* gaseous NSi2H6⁻, singlet, anion of: disilylaminyl radical: ωB97X-D3(BJ) Hirshfeld charge per SiH3 group -0.19 e, N partial atomic charge (Hirshfeld) -0.62 e